compound & case & functional & remark & result \\
\hline
clean Cu(111) surface & reaction RuO4 → RuO3* + O* at a full inhibitor layer of HCOOH (bound by HCOOH → CHO2* + ½ H2; 6.7 per nm²), less one molecule per cell,, A = 1.48 nm² per cell & rev-vdW-DF2//r2SCAN+rVV10 & not checked against measurements; the inhibitors move aside, over an unknown barrier & reaction energy with the products still adsorbed, referenced to the separated reactants -1.74 eV \\
a-HfO$_2$ with a surface OH coverage of 6.7 per nm² & reaction [C4H9S]* + Hf(MeCp)2Me2 → Me* + [C4H9S]Hf(MeCp)2Me (Hf(MeCp)2Me2 = dimethylbis(methylcyclopentadienyl)hafnium) at a full inhibitor layer of butanethiol (bound by BuSH + OH* → C4H9S* + H2O; 3.3 per nm²), A = 1.19 nm² per cell & HSE06-D3(BJ)//r2SCAN+rVV10 & not checked against measurements; one patch of a glass that a learned potential made; the separated products may be too high & ΔE$_{rxn}$ (separated reactants → separated products) 0.45 eV \\
methylated amorphous SiO$_2$ with 2.8 × 10¹⁴ Si-CH$_3$/cm² and 1.4 × 10¹⁴ OH/cm² (SiOCH model) & reaction EtOH → OEt* + H* (by O-H scission, opening one of the surface's Si-O bonds; EtOH = ethanol), A = 1.45 nm² per cell & ωB97M-V//r2SCAN+rVV10 & not checked against measurements; one patch of a glass that a learned potential made; the slab may have a lower form & reaction energy with the products still adsorbed, referenced to the separated reactants -0.86 eV \\
the reaction SiF2I* → SiFI* + F* on Si-terminated PtSi(011) (axes b < a < c) & - & optB88-vdW//rev-vdW-DF2 & not checked against measurements & reaction energy for separately adsorbed reactants and products -0.23 eV \\
Si(100) (2×1) reconstructed surface with every dimer atom capped by one H & reaction B2H6 → B2H5* + H* (opening one of the surface's Si-Si bonds), A = 1.18 nm² per cell & optB88-vdW//r2SCAN+rVV10 & not checked against measurements & reaction energy with the products still adsorbed, referenced to the separated reactants 0.53 eV \\
amorphous Si$_3$N$_4$ with 4.3 NH$_2$ and 4.3 NH per 100 Å² of surface & reaction N-H* + Ru(EtCp)(dmpd) → N-Ru(dmpd)* + EtCpH (Ru(EtCp)(dmpd) = (2,4-dimethylpentadienyl)(ethylcyclopentadienyl)ruthenium) at a full inhibitor layer of acetic acid (bound by AcOH + NH2* → C2H3O2* + NH3; 4.3 per nm²), less one molecule per cell,, A = 1.16 nm² per cell & HSE06-D3(BJ)//r2SCAN+rVV10 & not checked against measurements; its edge-sharing tetrahedra may be unusually reactive; one patch of a glass that a learned potential made; the slab has a lower form & ΔE$_{rxn}$ (separated reactants → separated products) 1.83 eV \\
Cu$_2$O(100) with 5.6 bridging OH per 100 Å² (model for the native oxide on copper) & reaction CoCp2 → Co(C5H5)* + C5H5* (CoCp2 = bis(cyclopentadienyl)cobalt), A = 1.43 nm² per cell & r2SCAN+rVV10 & not checked against measurements & reaction energy with the products still adsorbed, referenced to the separated reactants 0.43 eV \\
the reaction SiCl2SiCl3* → SiCl3* + SiCl2* on Si-terminated tetragonal MoSi2(112) & - & RPBE//rev-vdW-DF2 & not checked against measurements & reaction energy for separately adsorbed reactants and products -0.37 eV \\
the reaction AlClF* → AlCl* + F* on Al/Ni-terminated NiAl(110) & - & rev-vdW-DF2 & this method puts whole depositions too far uphill & reaction energy for separately adsorbed reactants and products 0.78 eV \\
reaction Ru(PhEt)* → Ru(cyclo[C(CH2CH2)CHCHCHCHCH])* + H* on Ru(10-15) & PhEt: ethylbenzene & rev-vdW-DF2 & this method puts whole depositions too far uphill & reaction energy for separately adsorbed reactants and products -0.34 eV \\
the reaction Co(Cp)* → Co(cyclo[CCHCHCHCH])* + H* on Si-terminated CoSi2(111) & - & rev-vdW-DF2 & this method puts whole depositions too far uphill & reaction energy for separately adsorbed reactants and products 0.49 eV \\
the reaction Rh(C2H5)(PF3)2* → Rh(PF3)2* + C2H5* on Rh(111) & - & rev-vdW-DF2 & this method puts whole depositions too far uphill & reaction energy for separately adsorbed reactants and products 0.08 eV \\